DFT results

Compound	Symmetry	Method	Result
monoclinic Ta5Mo3	P2/m	r2SCAN	average Ta Bader charge 0.35 e; average Mo Bader charge -0.58 e
orthorhombic Ba3SrAg4	Pmm2	r2SCAN	free-carrier plasma energy without interband screening 3.32 eV; smallest principal Drude plasma energy ħω_p 2.50 eV; ħω of the lowest plasmon 7.54 eV; −ε1/ε2 at 633 nm 0.57; percentage of solar radiation absorbed by an opaque slab 41 %; luminous transmittance of a 10 nm thick film 46 %
tetragonal Ti5MnSb2	I4/mcm	r2SCAN	average QTAIM atomic volume of Ti 12.6 Å^3; average QTAIM atomic volume of Mn 19.6 Å^3; average QTAIM atomic volume of Sb 29.4 Å^3
cubic NiCuP	F-43m	r2SCAN	elastic modulus c11 231 GPa; elastic modulus c12 130 GPa; elastic modulus c44 68.0 GPa
monoclinic Cs2MnRhS4	C2/c	r2SCAN+rVV10	EFG Vzz (Cs) 5.85 ×10²¹ V/m²; EFG asymmetry parameter η at the Cs site 0.59; magnitude of the Cs quadrupole coupling constant 0.485 MHz; max. NQR freq. (Cs) 0.100 MHz; EFG Vzz (Mn) 2.60 ×10²¹ V/m²; EFG asymmetry parameter η at the Mn site 0.32
orthorhombic Mg6CuSi	Amm2	r2SCAN	average QTAIM atomic volume of Mg 11.9 Å^3; average QTAIM atomic volume of Cu 40.3 Å^3; average QTAIM atomic volume of Si 44.2 Å^3
orthorhombic Cu8Zn2Al	Immm	r2SCAN	occupation n_3d per Cu atom 9.8; occupied Cu 3d band center relative to the Fermi level -3.31 eV; occupation n_3d per Zn atom 10; occupied Zn 3d band center relative to the Fermi level -7.48 eV; occupation n_3p per Al atom 2.9; occupied Al 3p band center relative to the Fermi level -4.14 eV
monoclinic Sr2PtInO6	P21/c	r2SCAN	EFG Vzz (Sr) -4.74 ×10²¹ V/m²; EFG asymmetry parameter η at the Sr site 0.57; magnitude of the Sr quadrupole coupling constant 34.9 MHz; max. NQR freq. (Sr) 5.67 MHz; EFG Vzz (In) 0.84 ×10²¹ V/m²; EFG asymmetry parameter η at the In site 0.84
Pt3Ag3Au	P63/m	r2SCAN	real part of the dielectric function at 633 nm -11; imaginary permittivity ε″ at 633 nm 18
monoclinic Hf2Zr4C3P3	C2/c	r2SCAN	calculated energy gap including spin-orbit interaction 0.00 eV
tetragonal LiAcPt2In	I-4m2	r2SCAN	EFG Vzz (Li) 0.01 ×10²¹ V/m²; EFG Vzz (Ac) 19.8 ×10²¹ V/m²; EFG asymmetry parameter η at the Ac site 0.00; EFG Vzz (In) -3.48 ×10²¹ V/m²; EFG asymmetry parameter η at the In site 0.00; magnitude of the In quadrupole coupling constant 65.0 MHz
Sr2ScOsO6 double perovskite	-	r2SCAN	electron effective mass 0.76 m_e